At the PBEsol on HSE06 geometries level, interstitial H (charge -1; 0.1 Å into the amorphous Al2O3 from the interface at the Ga face (0001) of GaN; nearest its centre are H at 0.0 Å, Ga at 1.8 Å and Ga at 2.0 Å) in a stack of GaN(0001)–Al$_2$O$_3$ interface structure (remark: atoms' shifts narrowly missed their lab check; one small model of the interface; the glass has partly ordered) shows a change in Al 2p binding energy on introducing the defect (initial-state model, 2-atom average at 3.5 Å from the defect centre) of -0.34 eV, a defect-induced O 1s BE shift in the initial-state approximation (one atom, 3.5 Å from the defect center) of -0.30 eV and a defect-induced O 1s BE shift in the initial-state approximation (one atom, 3.6 Å from the defect center) of -0.21 eV.

According to PBEsol on HSE06 geometries, an O vacancy (charge 0; 3.1 Å into the amorphous Al2O3 from the interface; nearest its centre are Al at 1.6 Å, Al at 1.6 Å and Al at 1.8 Å) in a stack of bilayer of a-HfO$_2$ on top of a-Al$_2$O$_3$ (remark: atoms' shifts narrowly missed their lab check; one small model of the interface) has a defect-induced chemical shift of the aluminum 2p binding energy (initial state, one atom, lower-valued of 2 environments at 1.6 Å from the defect centre) of 0.04 eV, an initial-state Al 2p core-level shift (CLS) in binding energy due to the defect for a single atom at 1.6 Å from its centre (higher in value of 2 inequivalent sites there) of 0.20 eV, a defect-induced Al 2p BE shift in the initial-state approximation (one atom, 1.8 Å from the defect center) of 0.20 eV, a defect-induced O 1s BE shift in the initial-state approximation (one atom, 2.3 Å from the defect center) of 0.25 eV, a mean defect-induced chemical shift of the oxygen 1s binding energy (initial state, 2 atoms, lower-valued of 2 environments at 2.5 Å from the defect centre) of 0.12 eV and an initial-state O 1s core-level shift (CLS) in binding energy due to the defect for a single atom at 2.5 Å from its centre (higher in value of 2 inequivalent sites there) of 0.23 eV.

At the PBEsol on HSE06 geometries level, an O vacancy (charge 0; 1.8 Å into the amorphous Al2O3 from the interface at the C face (000-1) of 4H-SiC; nearest its centre are Al at 1.5 Å, Al at 1.8 Å and Al at 1.9 Å) in a stack of Al$_2$O$_3$ on (0001) 4H-SiC (remark: atoms' shifts narrowly missed their lab check; one small model of the interface) shows a defect-induced Al 2p BE shift in the initial-state approximation (one atom, 3.1 Å from the defect center) of 0.00 eV, a defect-induced C 1s BE shift in the initial-state approximation (one atom, 3.3 Å from the defect center) of 0.03 eV, a defect-induced C 1s BE shift in the initial-state approximation (one atom, 3.4 Å from the defect center) of 0.10 eV, a defect-induced chemical shift of the oxygen 1s binding energy (initial state, one atom, lower-valued of 2 environments at 3.4 Å from the defect centre) of -0.10 eV and an initial-state O 1s core-level shift (CLS) in binding energy due to the defect for a single atom at 3.4 Å from its centre (higher in value of 2 inequivalent sites there) of -0.01 eV.

According to PBEsol on HSE06 geometries, an O vacancy (charge +2; 1.1 Å into the amorphous In3GaZn2O8 from the interface; nearest its centre are O at 2.1 Å, Zn at 2.2 Å and In at 2.2 Å) in a stack of bilayer of a-Al$_2$O$_3$ on top of a-In$_3$GaZn$_2$O$_8$ (remark: atoms' shifts narrowly missed their lab check; one small model of the interface; includes a wider rearrangement of the stack) has a defect-induced chemical shift of the aluminum 2p binding energy (initial state, one atom, lower-valued of 2 environments at 3.3 Å from the defect centre) of 0.62 eV, an initial-state Al 2p core-level shift (CLS) in binding energy due to the defect for a single atom at 3.3 Å from its centre (higher in value of 2 inequivalent sites there) of 0.71 eV, a defect-induced Ga 2p BE shift in the initial-state approximation (one atom, 3.4 Å from the defect center) of 0.33 eV, a defect-induced O 1s BE shift in the initial-state approximation (one atom, 3.4 Å from the defect center) of 0.71 eV and a defect-induced O 1s BE shift in the initial-state approximation (one atom, 3.5 Å from the defect center) of 0.75 eV.